| crystal | space group | theory | formation energy per atom [eV/atom] |
|---|---|---|---|
| lithium copper titanium telluride LiCu3TiTe4 | P-43m | r²SCAN | -0.55 |